{"compound": "gas-phase dissociative electron attachment e⁻ + TiCl3(dmp) → TiCl3⁻ + dmp", "system": "dmp: 3-dimethylaminopropyl", "method": "B2GP-PLYP-D3(BJ)//ωB97X-D3(BJ)", "remark": "not checked against measurements", "thermochemical threshold energy at 0 K [eV]": 1.01}
{"compound": "MgZn7Se8", "space_group": "F-43m", "system": "interstitial Ti, an ordered alloy", "method": "r2SCAN", "Bader charge of the Ti atom (defect charge +4) [e]": 1.65, "Bader charge of the Ti atom (defect charge +3) [e]": 1.51, "Bader charge of the Ti atom (defect charge +2) [e]": 1.35, "Bader charge of the Ti atom (defect charge +1) [e]": 1.09}
{"compound": "amorphous oxide with a metal composition of In:Ga:Zn = 1:1:4", "system": "O atom (neighbours Ga at 1.81 Å (which has 4 O), Ga at 1.85 Å (4 O), In at 2.52 Å (6 O); 2.66 Å from the defect) at interstitial H (charge -1; as H on metal; nearest metals Zn at 1.6 Å, Ga at 2.2 Å, Ga at 2.6 Å, Ga at 3.0 Å and Zn at 3.1 Å)", "method": "LAK on r2SCAN geometries", "remark": "such values missed their lab check; a learned potential made the glass; usually not the lowest form at this charge; includes a lasting rearrangement of the glass", "quadrupole coupling C_Q of ¹⁷O [MHz]": 3.91, "field-gradient asymmetry η": 0.64}
{"compound": "bare Ge(100), with buckled dimers (p(2×2))", "system": "band of the symmetric N-C stretch of CH3 bonded to N (the lower in wavenumber of 2 such; one mode per cell) at the reacting site after the step Hf(NMe2)4 → Hf(NMe2)3* + NMe2*, 1.3 nm² cell", "method": "rev-vdW-DF2", "remark": "the product may have lower forms", "harmonic wavenumber [cm-1]": 888}
{"compound": "aqueous reaction H3PO4 + Ga(OH)2(NHGaF2(H2O))(H2O) → P(O)(OH)2(OGaF2(H2O)) + Ga(OH)2(NH2)(H2O)", "system": "purely implicit solvation in pure water, undissociated molecules at 1 M", "method": "LC-ωPBE-D3(BJ)/SMD//B3LYP-D4", "remark": "checked against only a few measurements", "Gibbs energy of reaction at 25 °C [kJ/mol]": -29.3}
{"compound": "α-cristobalite SiO2(101) slab bearing 4.9 single silanols (≡Si-OH) per square nanometer of surface", "system": "band of the C-C stretch of CH bonded to two C and Hf (the higher in wavenumber of 2 such; 4 modes per cell) at the reacting site after the step O-H* + HfCp2Me2 → O-Hf(C5H5)2Me* + CH4, in-plane cell area of 1.6 nm²", "method": "r2SCAN+rVV10", "remark": "the product may have lower forms", "mean length of the stretching bonds [Å]": 1.415, "Cartesian force constant between the bond's two atoms (along the bond) [eV/Å²]": 29.3}
{"compound": "a 3-atom Sb cluster on bare MgO(100)", "system": "lowest flat-lying form", "method": "r2SCAN+rVV10", "remark": "the flat form isn't level", "shortest Sb-Sb distance within the cluster [Å]": 2.75, "shortest distance to a surface O atom [Å]": 2.23, "net Bader charge on the cluster [e]": -0.18, "net Hirshfeld spin moment on the cluster [μB]": 0.9, "adhesion energy against the free cluster frozen in this shape (positive if bound) [eV]": 1.29}
{"compound": "amorphous InGaO_x (In/Ga = 1/1)", "system": "In atom (bonded to 5 O; 2.06 Å from the defect) at an O vacancy (charge +2; the missing O was bonded to 1 In and 2 Ga; nearest metals Ga at 1.7 Å, Ga at 1.8 Å, In at 2.1 Å, Ga at 2.9 Å and Ga at 3.2 Å)", "method": "r2SCAN", "remark": "such values missed their lab check, which had only other elements; a learned potential made the glass; includes a lasting rearrangement of the glass", "quadrupole coupling C_Q of ¹¹⁵In [MHz]": -307, "field-gradient asymmetry η": 0.72}
{"compound": "sapphire (alumina)", "system": "Y-vacancy pair (YAl–VO), net magnetization 0 μB (q = +2), 1 μB (q = +1), metastable geometry for q = +2", "method": "HISS", "remark": "this method missed its lab check", "transition level above valence band (+2/+1) [eV]": 3.95, "transition level below conduction band (+2/+1) [eV]": 5.50}
{"compound": "InGaZnO4 (amorphous, low density, 5.53 g/cm³)", "system": "O atom (of a hydroxyl; neighbours Zn at 1.96 Å (which has 5 O), Zn at 2.11 Å (5 O), In at 2.26 Å (5 O); H at 0.974 Å; 0.97 Å from the defect) at interstitial H (charge +1; as a hydroxyl; nearest metals Zn at 2.3 Å, Zn at 2.4 Å, In at 2.5 Å, Ga at 2.7 Å and Ga at 3.4 Å), broadening of 1 eV, energy axis shifted so the ZnO peak matches experiment", "method": "LAK with a full core hole on r2SCAN geometries", "remark": "such values missed their lab check; a learned potential made the glass", "onset of the O K-edge absorption (where the cross-section reaches 0.25 Mb) [eV]": 533.83, "centroid of the O K-edge absorption (over 528 to 548 eV) [eV]": 539.32, "peak energy of the O K-edge absorption (1st of 2 peaks) [eV]": 536.8, "peak energy of the O K-edge absorption (2nd of 2 peaks) [eV]": 539.6}
{"compound": "wurtzite ZnO", "space_group": "P63mc", "system": "S on O's site next to a vacancy of O, charge +1, spin 1/2, about Cs symmetry, nucleus: Zn with 2 O at 1.93 Å and 1 S at 2.24 Å, with the most spin", "method": "r2SCAN on HSE06 geometries", "remark": "this charge is never the stable one", "quadrupole coupling eQVzz/h of ⁶⁷Zn [MHz]": 31.5, "net spin on the atom (in its Voronoi cell) [electrons]": 0.182}
{"compound": "gaseous AlMe2(iPr)", "system": "name: isopropyldimethylaluminium", "method": "binary-encounter-Bethe (BEB) theory on G0W0 levels//ωB97X-D3(BJ)", "remark": "not checked against measurements", "electron-impact ionization rate coefficient (Maxwellian electrons, kT = 2 eV) [m³/s]": 4.9e-16, "electron-impact ionization rate coefficient (Maxwellian electrons, kT = 3 eV) [m³/s]": 4.1e-15, "electron-impact ionization rate coefficient (Maxwellian electrons, kT = 5 eV) [m³/s]": 2.7e-14, "electron-impact ionization rate coefficient (Maxwellian electrons, kT = 10 eV) [m³/s]": 1.4e-13}
{"compound": "initially bare Cu(111), then modified (added Cl: 9.1 per nm²)", "system": "recoil ejection of Cl from the surface, kick along the outward normal to the Cl atom, which has 3 Cl-Cu bonds to the surface and is outermost, 0.66 nm² cell at 0 K, one trajectory after a recoil of 3.021 eV", "method": "r2SCAN molecular dynamics", "rise of the Cl (at 14.62 fs) [Å]": 0.56, "rise of the Cl (at 28.21 fs) [Å]": 1.01, "rise of the Cl (at 48.31 fs) [Å]": 1.53, "rise of the Cl (at 73.52 fs) [Å]": 2.06, "rise of the Cl (at 100.31 fs) [Å]": 2.52}
{"compound": "NbSi2 (niobium disilicide)", "space_group": "P6222", "system": "hydrogen trapped by the silicon vacancy, H adjacent to 1 Si and 1 Nb, including the cost of creating the Si vacancy, relative to gas-phase H2 and pure silicon", "method": "r2SCAN", "remark": "not checked against measurements", "solution energy (without zero-point energy) [eV]": 2.33, "solution energy (with zero-point energy) [eV]": 2.38}
{"compound": "one Ca atom on free-standing monolayer 1T-HfS2 with two S vacancies, one in each face and as close as they can be", "system": "where it lands", "method": "r2SCAN+rVV10", "remark": "this method missed its lab check", "distance from the sheet's mid-plane [Å]": 2.74}
{"compound": "gas-phase formation of SiI(OCH3)3 and CH3OH from Si(OCH3)4 and HI by protonolysis", "method": "r2SCAN-D4//ωB97X-D3(BJ)", "reaction enthalpy at 298 K [kJ/mol]": 30.7}
{"compound": "the gas-phase dissociation Sc(vinyl)3 → Sc(vinyl)2 + C2H3", "method": "PBE0-D3(BJ)//ωB97X-D3(BJ)", "remark": "not checked against measurements", "bond dissociation energy at 0 K [eV]": 3.47}
{"compound": "wurtzite GaN", "space_group": "P63mc", "system": "P on N's site next to a vacancy of Ga, net spin 1 μB at charge 0 and 0 μB at charge -1", "method": "HSE06", "remark": "the same atoms are lower as another defect; it has rearranged away from the named sites; one charge would lose its carrier to a band; such values missed their lab check", "relaxation energy (charge 0, from the geometry of charge -1) [eV]": 2.23}
{"compound": "C (carbon)", "space_group": "Fd-3m", "system": "Ge-C pair (Ge_C–C_i), charge +1, spin 1/2, about C1 symmetry, nucleus: C with 3 C at 1.52 Å and 1 Ge at 1.81 Å, 4.12 Å from the atom with the most spin", "method": "HSE06", "isotropic ¹³C hyperfine coupling a [MHz]": 16.4, "axial ¹³C hyperfine coupling b (A∥ = a + 2b) [MHz]": 3.39, "net spin on the atom (in its Voronoi cell) [electrons]": 0.026, "net s spin on the atom (in its PAW sphere) [electrons]": 0.003, "net p spin on the atom (in its PAW sphere) [electrons]": 0.017}
{"compound": "monoclinic HfO2", "space_group": "P21/c", "system": "N on O's site next to Sn on Hf's site, in its lowest form at each charge", "method": "DD-r2SCAN", "remark": "the supercell may bias an open shell's anisotropy; not checked against measurements", "lowest principal value of the elastic dipole (positive if it expands the crystal) (charge +2, Fermi level at the valence band top) [eV]": -2.3, "middle principal value of the elastic dipole (positive if it expands the crystal) (charge +2, Fermi level at the valence band top) [eV]": 4.1, "highest principal value of the elastic dipole (positive if it expands the crystal) (charge +2, Fermi level at the valence band top) [eV]": 9.6}
{"compound": "amorphous In2O3", "system": "O atom (bonded to 4 In; to 3 In without the defect; 3.31 Å from the defect) at interstitial H (charge -1; as a hydroxyl; nearest metals In at 2.3 Å, In at 2.6 Å, In at 2.7 Å, In at 2.9 Å and In at 3.0 Å)", "method": "LAK on r2SCAN geometries", "remark": "such values missed their lab check; a learned potential made the glass; metals trap two of the electrons, and in HSE06 such forms are almost never as stable as charge +1; includes a lasting rearrangement of the glass; the sign means little, as η is near 1", "quadrupole coupling C_Q of ¹⁷O [MHz]": -2.69}
{"compound": "O vacancy with added N near the interface of HfO2/SiO2 on Si0.75Ge0.25(001) strained to Si", "system": "in a-SiO2, 0.1 Å from Si0.75Ge0.25/SiO2 interface 1 at the top Si0.75Ge0.25(001) surface", "method": "HSE06", "remark": "one site in one model", "net spin moment (charge state 0) [μB]": 1, "length of the N atom's shortest bond, to Si (charge state 0) [Å]": 1.619, "intrinsic atomic orbital (IAO) charge of the N atom (charge state 0) [e]": -1.09, "largest Hirshfeld spin of one atom, on N (charge state 0) [μB]": 0.15}
{"compound": "the aqueous cleavage of the Si-O bond of Si(OH)2-O in the ring Si(OH)2O(SiH2O)2 (a cluster model of strained SiO2) by H2F3⁻", "system": "3 further explicit waters, etchant at 1 mol/L, associative path", "method": "ωB97M-V/SMD//B3LYP-D4", "remark": "this method missed its lab check", "Gibbs energy of the reactant complex relative to the separated reactants (25 °C) [kJ/mol]": 9.7, "Gibbs energy of the first transition state relative to the separated reactants (Si-F forms and H transfer, 25 °C) [kJ/mol]": 52.7, "Gibbs energy of the intermediate relative to the separated reactants (adduct, 25 °C) [kJ/mol]": 24.3, "Gibbs energy of the second transition state relative to the separated reactants (Si-O breaks and H transfer, 25 °C) [kJ/mol]": 37.4, "Gibbs energy of the product complex relative to the separated reactants (25 °C) [kJ/mol]": -1.1}
{"compound": "amorphous oxide with a metal composition of In:Ga:Zn = 5:1:3", "system": "O atom (bonded to 3 In; 2.64 Å from the defect) at an O vacancy (charge +2; the missing O was bonded to 2 In and 2 Zn; nearest metals In at 2.1 Å, Zn at 2.4 Å, In at 2.5 Å, Zn at 2.7 Å and Zn at 2.9 Å)", "method": "r2SCAN", "remark": "not checked against measurements; a learned potential made the glass; includes a lasting rearrangement of the glass; without the cell's charged background, about 0.2 eV higher per unit of positive charge; with the core hole its sign may differ", "initial-state O 1s binding-energy shift (relative to its element's mean in the defect-free film) [eV]": -0.37, "initial-state O 1s binding-energy shift (relative to the same atom without the defect) [eV]": 0.21}